Formula	Symmetry	Case	Method	Remark	Result
Pb2Pd2SSe	P21	4 + 4 superlattice	MACE-MPA-0 (machine-learned potential)	-	volume per atom 22.3 Å3/atom
NbAlCo4	F-43m	1 + 1 superlattice	HSE06	-	calculated band gap 0.00 eV
TiNb	P-6m2	3 + 3 superlattice	r2SCAN	-	theoretical density 6.535 g/cc; mean distance to the closest neighbouring atom 2.885 Å; lattice parameter along the a axis 2.902 Å; cell parameter along the c axis 14.72 Å; mean Ti–neighbor distance (12 nearest neighbors) 2.903 Å; mean Nb–neighbor distance (12 nearest neighbors) 2.969 Å
GeP2Zn	R3m	-	LDA	-	density of electronic states g(E) within roughly 0.4 eV on either side of the Fermi level 0.152 states/eV per atom
Au2CaSrZn2	Pmc21	1 + 1 superlattice	PBEsol	-	E_f -0.58 eV/atom
CdCsMgRbSb2	Pmm2	1 + 1 superlattice	EV93	-	hole conductivity effective mass (directional harmonic mean) 0.444 m_e
AgIn3Sb2Se2	P-4m2	-	r2SCAN	-	lattice parameter along the a axis 4.507 Å; cell parameter along the c axis 12.45 Å; theoretical density 5.604 g/cc; mean distance to the closest neighbouring atom 2.722 Å; mean Sb–neighbor distance (4 nearest neighbors) 2.808 Å
AgAuIn4	P-6m2	3 + 3 superlattice	SOGGA	doubtful: the k-mesh, or the interpolation on it, may be too coarse	density of electronic states g(E) within roughly 0.4 eV on either side of the Fermi level 0.327 states/eV per atom